Computed values

crystal & symmetry & theory & remark & result \\
\hline
ZnSbTe & Pmn21 & PET-OMat-S (machine-learned potential) & - & bulk modulus 41 GPa \\
calcium metavanadate (CaV2O6) & C2/m & PBEsol & doubtful & lowest optical-branch frequency at the BZ center (negative for an imaginary mode) 105.8 1/cm \\